First-principles data

Within r²SCAN, a P–H defect pair ($\mathrm{P_{Si}}$–$\mathrm{H_{i}}$) in α-quartz silica (spin state with total moment 1 μB for defect charge +1 and 0 μB for defect charge 0, metastable form of the defect at charge +1) (remark: one charge is never the lowest (negative U)) is found to have a mass-weighted displacement ΔQ between charge states +1 and 0 of 4.38 amu^½ Å and a maximum displacement of any atom between the q = +1 and q = 0 geometries of 0.78 Å.